[r2SCAN+rVV10] clean ruthenium (0001) surface, reaction Ru(tmm)(CO)3 → Ru(tmm)(CO)2* + CO* (Ru(tmm)(CO)3 = tricarbonyl(trimethylenemethane)ruthenium) at a full inhibitor layer of 1,3-diisopropylimidazol-2-ylidene (bound by IiPr → C9H15N2* + ½ H2; 1.9 per nm²), less one molecule per cell,, in-plane cell area 1.57 nm²: shorter of the two Ru-C distances involved in the reaction at the transition state = 1.93 Å, transition-state Ru-C distance of the reacting pairs, longer of the two = 2.24 Å, Ru–Ru distance at the reaction center in the transition-state structure = 2.88 Å
[r2SCAN+rVV10] clean copper (111) surface, reaction Ru(tmm)(CO)3 → Ru(tmm)(CO)2* + CO* (Ru(tmm)(CO)3 = tricarbonyl(trimethylenemethane)ruthenium) at a full inhibitor layer of (dimethylamino)dimethyl(octyl)silane (bound by SiMe2(nOct)(NMe2) → SiC12H28N* + ½ H2; 1.3 per nm²), in-plane cell area 1.48 nm² (remark: the inhibitors move aside, over an unknown barrier): reacting Ru-C distance at the transition state = 2.37 Å, reacting Ru-Cu distance at the transition state = 2.79 Å, reacting C-Cu distance at the transition state = 2.51 Å